We ran HSE06+D3(BJ) on BeZnS2 in R3m, No. 160 (+1% (0001) biaxial strain) and found that its calculated minimum direct band gap is 4.566 eV.

When TiAgIr2 in P4/mmm is calculated with PET-OMat-S (machine-learned potential), the bulk modulus B0 is 216 GPa.